Simulation summary

- CaYPd2 (P4/mmm): PET-OMat-S (machine-learned potential) shear modulus (Hill average) 25.64 GPa, Young's modulus (Hill average) 67.29 GPa, elastic constant C11 101.0 GPa, elastic constant C12 44.38 GPa, elastic constant C13 37.76 GPa, elastic constant C33 96.47 GPa
- barium zincate (Cmcm, No. 63), +3% (010) biaxial strain, out-of-plane dimension fixed: PET-OMAD-S (machine-learned potential) energy relative to the unstrained cell 16.59 meV/atom, mean in-plane stress, positive in tension 5.476 GPa
- K2Cd2STe2 (C2/m): r2SCAN hole mass (harmonic mean over directions) 0.539 m_e
- AuCu (P6̄m2, No. 187): sX-LDA density of states within about 0.2 eV of the Fermi level 0.213 states/eV per atom, mean Fermi velocity 15.51 10⁵ m/s